Within LAK on r2SCAN geometries, Se-doped β-Ga<sub>2</sub>O<sub>3</sub> (C2/m, 1.11% of O sites substituted, 6.3×10²⁰ cm⁻³) (periodic array of neutral dopants, site beside 3 Ga (1 of them tetrahedral), at the undoped r2SCAN lattice, no spin-orbit coupling) (remark: not checked against measurements) is found to have a calculated mean energy of the lowest impurity band in the gap above the valence band edge of 0.20 eV, a calculated minimum energy of the lowest impurity band in the band gap, measured from the valence band maximum of 0.18 eV, a calculated upper edge of the lowest in-gap impurity band above the VBM of 0.22 eV, an electron filling of the lowest impurity band in the bandgap of 100 %, a Se weight of the lowest impurity band in the band gap of 21 % and a Se neighbor projection of the lowest in-gap impurity band of 8 %. Within HSE06 on r2SCAN geometries, β-Ga2O3 (C2/m) with Se on 5.56% of the O sites (3.2×10²¹ cm⁻³) (periodic array of neutral dopants, site beside 3 Ga (1 of them tetrahedral), at the undoped r2SCAN lattice, no spin-orbit coupling) (remark: not checked against measurements; the valence band edge is ill-defined) is found to have a calculated mean energy of the lowest impurity band in the gap above the valence band edge of 0.33 eV, a calculated minimum energy of the lowest impurity band in the band gap, measured from the valence band maximum of 0.03 eV, a calculated upper edge of the lowest in-gap impurity band above the VBM of 0.76 eV, an electron filling of the lowest impurity band in the bandgap of 100 %, a Se weight of the lowest impurity band in the band gap of 34 % and a Se neighbor projection of the lowest in-gap impurity band of 14 %.